Simulation summary

At the PW91 level, the (010) face of HfTiN2 (space group Pmmn, #59) (t_film = 8.8 Å) shows a work function Φ of 2.41 eV.
According to PBE, neutral hydrogen in an interstitial position (H_i) in AlN (space group F-43m, #216) (54-atom simulation cell) (remark: doubtful) has a net μ_spin per cell of 0.002 Bohr magnetons and a largest local magnetic moment (spin contribution) of 0.000 Bohr magnetons.
According to PBEsol, WMoB2 (space group I-4m2, #119) has an average volume per atom of 10.2 A^3/atom.
According to SCAN, Ru substituting for Co in CoNiSi4 (space group R-3m) (1 in 4) has a density of states within about 0.4 eV of the Fermi energy of 0.209 states/eV per atom.